With MACE-MPA-0 (machine-learned potential), we obtain for HfPtZn2 (Fm-3m) a bulk modulus of 140 GPa. With PET-OMat-S (machine-learned potential), we obtain for MgCoB (P4/nmm) a bulk modulus of 102 GPa. With GGA-PBEsol, we obtain for AgPt₂V (P4/mmm, No. 123) a bulk modulus of 213 GPa. With MACE-MPA-0 (machine-learned potential), we obtain for LiIrTe2 (R-3m) a bulk modulus of 44 GPa. Calculations on Zn₃HgCd₃Se₇ (R3m, No. 160) with GGA-PBEsol yield a bulk modulus of 56 GPa. With SevenNet-0 (machine-learned potential), we obtain for Al₃CuNiCo (P3m1, No. 156) a bulk modulus of 152 GPa. With MACE-MPA-0 (machine-learned potential), we obtain for ScGaAl2N4 (P-42m) a bulk modulus of 174 GPa. With HSE, we obtain for NbCo₂Si₂ (I4/mmm, No. 139) a bulk modulus of 232 GPa. With MACE-MPA-0+D3(BJ) (machine-learned potential), we obtain for BiSbO₄ (Cmc2₁, No. 36) a bulk modulus of 117 GPa. With LDA, we obtain for Mg₂SiGeAs₄ (I4̄, No. 82) a bulk modulus of 63 GPa. Calculations on ZnHf₂N (Cmcm, No. 63) with GGA-PBEsol yield a bulk modulus of 165 GPa. With HSE, we obtain for Cu₂YCaGe₂ (P3̄m1, No. 164) a bulk modulus of 69 GPa.